Simulation summary

compound; symmetry; system; functional; computed electronic band gap [eV]
C3N3Nb4Ta2; P3m1; -; r²SCAN+SOC; 0.00
ordered Hg0.5Zn0.5Se; Pmc21; keeping the HgCdSe2 lattice; HSE; 0.64
In3Te4; R-3m; +1% equibiaxial strain in (0001), other strain components zero; r²SCAN+D3(BJ); 0.00
Al3Cu2Ta; P4/mmm; -; HSE; 0.00